According to r2SCAN, Ba3SrO8 in Imm2 (remark: doubtful: the cell and its end members may not have kept one structure) has a mixing energy relative to SrO2 and BaO2 in the Cmcm structure of 14.38 meV per atom.

At the PBEsol level, BaSr3O8 in Imm2 (remark: doubtful: the cell and its end members may not have kept one structure) shows a mixing energy relative to SrO2 and BaO2 in the Cmcm structure of 14.06 meV per atom.